Crystal	Case	Method	Remark	Result
rhombohedral perovskite LaAlO3	H_i-F_O associate, charge 0, atom: Al with 1 H at 1.80 Å, 5 O at 1.85 to 1.97 Å and 1 F at 2.41 Å, 1.8 Å from the defect	PBEsol ΔSCF on r2SCAN geometries	such values missed their lab check, which had only other elements	ΔE_B(Al 2p) relative to the perfect crystal 0.01 eV
ZnO	H_i-Ag_Zn associate, charge +1, spin 1/2, about Cs symmetry, nucleus: Zn with 4 O at 1.96 to 2.01 Å, 3.76 Å from the atom with the most spin	DD-PBE0 on HSE06 geometries	sensitive to the k-mesh	quadrupole coupling constant of ⁶⁷Zn 6.91 MHz; net spin within the atom's Voronoi cell 0.007 electrons
monoclinic Ga2O3	Na_Ga, on the Ga site with 6 O neighbours at a mean 2.00 Å, net spin 2 μB at charge +2 and 1 μB at charge +1	DD-r2SCAN	-	ΔQ (+2/+1) 2.47 amu^½ Å; maximum atomic displacement between charge states +2 and +1 0.18 Å
4H-SiC	S_C-Ge_Si associate, on the hexagonal site of C and the hexagonal site of Si, net spin 0 μB at charge +2 and 1 μB at charge +1	HSE06 + one-dimensional multiphonon theory	the pair isn't bound at some charges; from an extrapolated curve; near or past the s-wave limit, so it only shows fast capture; such values missed their lab check badly, and real capture can be far faster	direct non-radiative multiphonon capture cross-section for electrons at 300 K, defect initially in charge state +2 1.7e-13 cm²; direct non-radiative multiphonon capture cross-section for electrons at 150 K, defect initially in charge state +2 3e-13 cm²; direct non-radiative multiphonon capture cross-section for electrons at 450 K, defect initially in charge state +2 1.3e-13 cm²; direct multiphonon electron capture coefficient at 300 K for the defect in charge state +2 3.3e-06 cm³/s; apparent activation energy for thermally activated electron capture, from σ_n(T) near 300 K, capture at charge +2 -0.02 eV
amorphous 3:1:1 indium-gallium-zinc oxide	O atom (bonded to 4 In; 3.26 Å from the defect) at an O vacancy holding two H (charge +2; as one H on metal and a hydroxyl; the missing O was bonded to 4 In; nearest metals In at 2.1 Å, In at 2.5 Å, In at 2.6 Å, In at 3.1 Å and In at 3.7 Å)	DFT-r2SCAN	not checked against measurements; a learned potential made the glass; without the cell's charged background, about 0.2 eV higher per unit of positive charge; with the core hole its sign may differ	initial-state O 1s core-level binding energy shift relative to the O average in the defect-free film 0.35 eV; defect-induced initial-state shift in the O 1s binding energy of the same atom -0.07 eV
corundum (Al2O3)	Cu_i-N_O associate, charge -1, spin 1/2, about C1 symmetry, nucleus: Cu with 1 N at 1.93 Å, 3 O at 2.01 to 2.29 Å and 2 Al at 2.12 to 2.25 Å, part of the defect, 2.12 Å from the atom with the most spin	DFT-HSE06	transition-metal guests' couplings missed their lab check; this charge is never the stable one	copper-63 hyperfine interaction along the principal axis of weakest coupling 2488 MHz; middle-magnitude principal ⁶³Cu HFCC 2506 MHz; ⁶³Cu principal hyperfine coupling constant (largest in magnitude) 2714 MHz; core spin-polarization contribution to A_iso(⁶³Cu) 14.9 MHz
gas-phase reaction Al(Me-amd)3 + H2O → Al(OH)(Me-amd)2 + HMe-amd	Me-amd: N,N'-dimethylacetamidinato	ωB97M-V//PBE0-D3(BJ)	not checked against measurements; the saddle lies below the separated products; the reactants first form a complex; the barrier from the reactants' complex may be much higher	ΔG^‡ at 298 K, 1 bar for one step, referenced to isolated reactants 32 kJ mol⁻¹; ΔG^‡ at 500 K, 1 bar for one step, referenced to isolated reactants 67 kJ mol⁻¹; ΔG^‡ at 700 K, 1 bar for one step, referenced to isolated reactants 101 kJ mol⁻¹
Mg at the Ir(111)/TiN(111) coincidence interface with N-terminated TiN	one solute atom per 1.02 nm², matched at 16:13 surface cells, rotated by 13.9°, TiN strained by 0.8% and 0.8%	DFT-r2SCAN	not checked against measurements; an idealized interface, with no sites tried inside the TiN	fracture-surface segregation energy of a solute in Ir, from a bulk substitutional site to the Ir fracture surface, negative if bound -2.24 eV
aqueous conversion of [Y(NH2O)(H2O)6]²⁺ (distorted dodecahedral, singlet, ligand bound by 1 O on N and 1 amine N) to [Y(NH2OH)(OH)(H2O)6]²⁺ (dodecahedral, singlet, ligand bound by 1 O on N, protonated at amine N)	balanced by liquid water; ligand, in any protonation state: hydroxylamine	PBE0-D3(BJ)/SMD//B3LYP-D4 with no outer waters	not checked against measurements	ΔG° at 25 °C 9.2 kJ mol⁻¹
extra Y atom in fluorosilicate glass (SiOF) with 7% F	charge +1, Fermi level at mid-gap, mean over cells' lowest sites	PBEsol on r2SCAN geometries	not checked against measurements; the glass is a bond-switching model	heat of solution relative to bulk Y -1.15 eV; solution energy relative to a free Y atom -5.76 eV
a-SiO2 with 4.1 surface OH sites per nm²	band of the Si-O stretch of OH bonded to Si (mixed with the motion of the slab's own bonds; the lower in wavenumber of 2 such; 2 modes per cell) at the reacting site before the step O-H* + O-HfBr3* → (O)2HfBr2* + HBr (earlier: HfBr4 binds at O-H and loses Br as HBr), 1.5 nm² cell	DFT-PBEsol	one small patch, and a learned potential made the glass	mean internuclear distance r of the bonds taking part in the stretch 1.617 Å
a bilayer of H-WSeTe (Te-W-Se from the bottom) on H-WSeTe (Se-W-Te from the bottom) in AbA BcB stacking	sites lettered from the bottom, anions in capitals	optB86b-vdW	not checked against measurements	calculated E_g 1.2 eV